At the r2SCAN level, tetragonal NbRh₂Ir in P4/mmm shows an average interband ε₂ between 800 and 2500 nm of 34.
According to r2SCAN, orthorhombic La₂RhSn₆ in Amm2 has an average interband ε₂ between 800 and 2500 nm of 34.
According to r2SCAN, tetragonal CaRu₂C₂ in I4/mmm has an average interband ε₂ between 800 and 2500 nm of 15.
According to r2SCAN, trigonal TiCu₂P₂ in P-3m1 has an average interband ε₂ between 800 and 2500 nm of 28.
At the r2SCAN level, orthorhombic La₂Ir₃Al₅ in Ibam shows an average interband ε₂ between 800 and 2500 nm of 32.
At the r2SCAN level, tetragonal lanthanum platinum borocarbide (LaPt₂B₂C) in I4/mmm shows an average interband ε₂ between 800 and 2500 nm of 12.
At the r2SCAN level, hexagonal Sc₂PtAl₃ in P6₃/mmc shows an average interband ε₂ between 800 and 2500 nm of 35.
According to r2SCAN, orthorhombic PtAg₂Au₅ in Pbam has an average interband ε₂ between 800 and 2500 nm of 27.
At the r2SCAN level, tetragonal Rh₄Zn₃Si in I4/mmm shows an average interband ε₂ between 800 and 2500 nm of 15.
At the r2SCAN level, hexagonal Sc₃CuAl₃Ge₂ in P-62m shows an average interband ε₂ between 800 and 2500 nm of 25.
At the r2SCAN level, ZrZnGa in P63/mmc shows an average interband ε₂ between 800 and 2500 nm of 21.
At the r2SCAN level, tetragonal Hf₂Pt₃Au in P4mm shows an average interband ε₂ between 800 and 2500 nm of 14.